{"compound": "reaction Ru(cod)(CO)3(g) + 2 CH3CH(CH3)OH(g) → Ru(s) + 2 CH3C(CH2)OH(g) + 4 C2H4(g) + 3 CO(g)", "system": "cod: 1,5-cyclooctadiene", "method": "optB88-vdW//rev-vdW-DF2", "remark": "this method missed its lab check, putting depositions too far uphill", "ZPE-uncorrected reaction energy (electronic energies only) [eV]": 6.00, "reaction Gibbs energy at 200 °C with all gaseous species at partial pressures of 1 bar [eV]": 0.73, "reaction Gibbs energy at 300 °C with all gaseous species at partial pressures of 1 bar [eV]": -0.25, "reaction Gibbs energy at 400 °C with all gaseous species at partial pressures of 1 bar [eV]": -1.23}